- Ga$_{2}$Te$_{3}$ (Cc): GLLB-SC orientationally averaged effective hole mass (harmonic average) 0.250 mₑ; vs measured: Ga2Te3 (α, cubic, F-43m): hole mass 0.23 m_e
- ordered Sn$_{0.5}$Ge$_{0.5}$SSe (P3m1): rVV10 elastic stiffness coefficient c$_{44}$ 8.40 GPa, Hill-averaged Poisson ratio 0.307